{"formula": "AlAs:Ge (F-43m, [Ge] = 1.4×10²¹ cm⁻³, 6.25% of the As sublattice)", "case": "periodically repeated neutral dopants, lattice constants fixed at the undoped r2SCAN values, no SOC", "xc": "LAK on r²SCAN geometries", "remark": "not checked against measurements", "shift caused by doping in the lowest of the levels split from the top of the valence band [eV]": -0.480, "Bloch spectral weight of the lowest level of the split VBM [%]": 18, "shift caused by doping in the second lowest of the levels split from the top of the valence band [eV]": 0.302, "spectral weight in the next-to-lowest level arising from valence band edge splitting [%]": 81}
{"formula": "heavily bismuth-doped GaN (P63mc, 2.78% of the nitrogen replaced, 1.2×10²¹ dopant atoms/cm³)", "case": "periodically repeated neutral dopants, lattice constants fixed at the undoped r2SCAN values, no SOC", "xc": "DFT-r2SCAN", "remark": "not checked against measurements", "shift caused by doping in the lowest of the levels split from the top of the valence band [eV]": -0.146, "Bloch spectral weight of the lowest level of the split VBM [%]": 79, "shift caused by doping in the second lowest of the levels split from the top of the valence band [eV]": 1.408, "spectral weight in the next-to-lowest level arising from valence band edge splitting [%]": 13}
{"formula": "phosphorus-doped ZnSe (F-43m) with a dopant concentration of 6.9×10²⁰ atoms/cm³ (3.12% of the selenium replaced)", "case": "periodically repeated neutral dopants, lattice constants fixed at the undoped r2SCAN values, no SOC", "xc": "LAK on r²SCAN geometries", "remark": "not checked against measurements", "shift caused by doping in the lowest of the levels split from the top of the valence band [eV]": -0.455, "Bloch spectral weight of the lowest level of the split VBM [%]": 10, "shift caused by doping in the second lowest of the levels split from the top of the valence band [eV]": 0.132, "spectral weight in the next-to-lowest level arising from valence band edge splitting [%]": 89}
{"formula": "cadmium-doped SiGe (F-43m) with a dopant concentration of 7.3×10²⁰ atoms/cm³ (3.12% of the silicon replaced)", "case": "ordered alloy, periodic dopants in charge state q = 0, undoped lattice parameters from r2SCAN, w/o SOC", "xc": "TASK on r²SCAN geometries", "remark": "not checked against measurements; its carriers are neither clearly free nor bound; the valence band edge is ill-defined", "ΔE on doping, lowest split VBM level (minority spin) [eV]": -0.581, "share of the valence-band-edge spectral weight in its lowest-energy split component (minority spin) [%]": 29, "doping-induced shift of the second-lowest level of the split valence band edge (minority spin) [eV]": 0.390, "minority-spin spectral weight of the second-lowest level of the split valence band edge [%]": 69}